Calculated properties

## Al2Co5Ni [I4/mmm]
DFT (r2SCAN) results
density of states within about 0.2 eV of the Fermi level: 0.485 states/eV per atom
spin polarisation near the Fermi level: -53.82 %
largest spin moment on one atom: 1.593 μB
orbital moment of the most magnetic element: 0.063 μB